First-principles data

[PBEsol] BaAu3Ge, (100) film, about 12 Å thick (on the ordered crystal's own axes), with Cu for the outermost Au: work function = 3.37 eV
[PBEsol] Cr₂Y₂C₃ (C2/m, no. 12), (010) surface, 8.4 Å thin film: work function = 3.62 eV
[HSE06] InZnScY (F-43m, no. 216), (110) surface, 5.0 Å thin film: work function = 3.51 eV
[HSE06] Al₅GaCo₆ (Cmmm, no. 65), (010) surface, 18.0 Å thin film: work function = 4.78 eV